Calculated properties

Sc4BiSb3Se4 [I4mm] by DFT (PBEsol) → formation energy from the elements -1.12 eV per atom
CaAl$_{2}$TiO$_{6}$ [R$\bar{3}$, rhombohedral] by PET-OMat-S (machine-learned potential) → mean atomic volume 12.1 A^3/atom
B2 barium monotelluride, -1.5% equibiaxial strain in (001), other strain components zero by DD-RSH-CAM → computed energy band gap 1.42 eV
ScPdAs [Pnma, orthorhombic] by DFT (PBEsol) → formation energy from the elements -1.18 eV per atom
Ga$_{5}$P$_{2}$As$_{2}$Sb [R3m, rhombohedral], under 1.5 GPa pressure by r²SCANh → mean atomic volume 22.3 A^3/atom
InSeS [P21/c] by HSE06 hybrid DFT → computed energy band gap 2.14 eV
Be$_{2}$CuGaTe$_{4}$ [I$\bar{4}$2m, tetragonal] by DFT (PBEsol) → B$_{0}$ 58 GPa
Zr$_{3}$NbTi$_{4}$Ge$_{4}$ [Amm2, orthorhombic] by r2SCAN meta-GGA → formation energy from the elements -0.75 eV per atom